Relaxed structures from a DFT study of the aqueous cleavage of the Si-N bond of Si(NH2)2(OH)-NH2 (a cluster model of silicon nitride) by HO2⁻ (keeping its O-O bond); 3 further explicit waters

They can include metastable forms and fragments. Learned potentials proposed many of the starting structures.

The reactants' complex (14 H, 3 N, 6 O and 1 Si atoms, charge -1, singlet), relaxed in B3LYP-D4 in a continuum of water:
24
pbc="F F F"
N -0.543 1.636 -1.998
Si 0.138 0.529 -0.859
N 1.563 1.227 -0.129
O -0.988 0.133 0.214
N 0.795 -0.964 -1.543
O -0.725 -2.346 0.901
O 0.704 -2.498 0.689
O 2.061 -0.438 2.113
O -0.486 0.811 2.772
O -3.543 0.611 -0.241
H 0.042 1.992 -2.752
H -1.485 1.46 -2.345
H 2.408 1.226 -0.704
H -0.877 -1.355 0.684
H 0.84 -2.026 -0.206
H 1.72 -0.883 -1.971
H 0.188 -1.416 -2.231
H 1.446 2.17 0.244
H 1.968 0.184 1.341
H 1.631 -1.252 1.776
H 0.41 0.425 2.817
H -0.74 0.615 1.829
H -3.954 -0.262 -0.324
H -2.57 0.42 -0.077

The products' complex (14 H, 3 N, 6 O and 1 Si atoms, charge -1, singlet), relaxed in B3LYP-D4 in a continuum of water:
24
pbc="F F F"
N -0.167 0.781 1.974
Si 0.189 -0.61 0.62
N 1.652 0.23 0.167
O 0.222 -1.704 1.911
N -0.148 3.355 0.528
O 0.448 -1.928 -0.548
O -0.291 -1.746 -1.816
O -1.274 -0.159 -0.066
O 0.951 0.447 -2.674
O -1.875 -3.796 -1.775
H -1.074 0.631 2.424
H -0.191 1.73 1.536
H 2.402 -0.34 -0.216
H -0.585 3.164 -0.377
H 0.285 -2.621 1.603
H 0.816 3.633 0.329
H -0.616 4.18 0.91
H 0.531 0.8 2.722
H 1.269 0.679 -1.775
H -1.299 -0.667 -0.92
H 0.462 -0.408 -2.478
H 2.042 0.961 0.758
H -2.491 -3.626 -1.048
H -1.257 -2.985 -1.791

An intermediate (14 H, 3 N, 6 O and 1 Si atoms, charge -1, singlet), relaxed in B3LYP-D4 in a continuum of water:
24
pbc="F F F"
N -1.221 -0.481 0.155
Si 0.245 0.063 -0.666
N 1.071 -1.131 -1.665
O -0.574 0.686 -2.092
N 0.94 1.626 -0.216
O 1.189 -0.581 0.854
O 0.787 -1.943 1.187
O 0.389 0.733 3.119
O -0.641 -3.321 -1.836
O -0.758 2.872 1.578
H -2.101 -0.407 -0.352
H -1.363 -0.178 1.117
H 1.955 -1.491 -1.31
H 1.175 -0.888 -2.649
H -1.268 1.325 -1.881
H 1.113 2.253 -1
H 1.767 1.617 0.381
H -0.167 -1.909 0.926
H 0.707 0.248 2.316
H -0.066 1.513 2.74
H -1.302 -3.156 -1.147
H -0.019 -2.538 -1.764
H -1.668 2.638 1.341
H -0.19 2.448 0.864

An intermediate (14 H, 3 N, 6 O and 1 Si atoms, charge -1, singlet), relaxed in B3LYP-D4 in a continuum of water:
24
pbc="F F F"
N -0.589 0.825 2.034
Si 0.172 0.048 0.662
N 1.822 0.383 0.171
O -0.624 -1.266 -0.01
N 0.939 -1.34 1.954
O -0.454 1.207 -0.519
O -1.631 0.726 -1.271
O 1.996 -0.952 -2.373
O -3.284 0.79 0.824
O -0.438 -0.031 -3.43
H -0.298 0.609 2.986
H -0.733 1.829 1.948
H 1.964 1.283 -0.286
H 2.586 0.22 0.824
H -1.224 -0.859 -0.686
H 0.19 -1.823 2.46
H 1.457 -2.064 1.449
H -0.941 0.302 -2.602
H 1.99 -0.557 -1.466
H 1.154 -0.634 -2.774
H -2.778 0.788 -0.042
H -2.549 0.717 1.47
H -0.302 0.753 -3.981
H 1.575 -0.956 2.659

An intermediate (14 H, 3 N, 6 O and 1 Si atoms, charge -1, singlet), relaxed in B3LYP-D4 in a continuum of water:
24
pbc="F F F"
N -0.878 0.678 2.142
Si -0.526 0.627 0.438
N 0.185 2.044 -0.337
O -0.663 -0.778 -0.382
N 1.416 0.115 0.957
O -2.176 1.229 -0.043
O -3.054 0.083 -0.288
O 1.637 1.175 -2.6
O 1.053 -1.535 -2.153
O -0.433 -2.941 1.083
H -1.85 0.736 2.433
H -0.327 0.168 2.827
H -0.486 2.747 -0.646
H 0.929 2.521 0.173
H -2.336 -0.588 -0.498
H 1.99 0.015 0.116
H 1.898 0.777 1.571
H -0.787 -2.71 1.955
H 1.109 1.516 -1.826
H 1.496 0.203 -2.552
H 0.357 -1.246 -1.463
H 0.547 -1.947 -2.869
H -0.531 -2.095 0.538
H 1.433 -0.795 1.425

An intermediate (14 H, 3 N, 6 O and 1 Si atoms, charge -1, singlet), relaxed in B3LYP-D4 in a continuum of water:
24
pbc="F F F"
N -0.888 1.38 1.125
Si -0.748 0.014 0.037
N -0.877 1.406 -1.492
O -0.49 -1.132 1.287
N -2.111 -0.801 -0.698
O 0.752 -0.248 -0.755
O 1.479 -1.461 -0.342
O 1.843 2.141 1.603
O -0.312 -2.898 -1.775
O 3.203 -0.28 1.181
H -1.136 1.149 2.086
H -1.389 2.22 0.841
H -0.821 0.959 -2.41
H -0.109 2.082 -1.45
H 0.318 -1.622 1.008
H -2.651 -1.41 -0.086
H -2.738 -0.316 -1.337
H -1.747 1.945 -1.473
H 2.544 -0.793 0.591
H 0.899 1.902 1.42
H -1.041 -2.27 -1.57
H 0.45 -2.493 -1.275
H 2.336 1.298 1.471
H 3.233 -0.775 2.013
